Simulation summary

G0W0+BSE run on CoAlCl6 (space group C2), sheet, 1 layer finished: binding energy of the lowest direct exciton = 2.917 eV, energy of the lowest bright exciton = 3.623 eV